First-principles data

Formula & Symmetry & Functional & Result \\
\hline
Ti$_{5}$WC$_{5}$ (titanium tungsten carbide) & C2/m & r2SCAN meta-GGA & width of hyperbolic range 0.00 eV; mean interband ε2 from 800 to 2500 nm 33 \\
Y$_{5}$NS$_{5}$ & C2/m & r2SCAN meta-GGA & resistivity times mean free path along worst axis 28.8 ×10⁻¹⁶ Ω m² \\
intermetallic CaAl$_{11}$ & I4$_{1}$/amd & r2SCAN meta-GGA & width of hyperbolic range 0.00 eV; mean interband ε2 from 800 to 2500 nm 102 \\
Mn2FePt5 & Cmmm & r2SCAN meta-GGA & states at the Fermi level 0.42 per eV per atom \\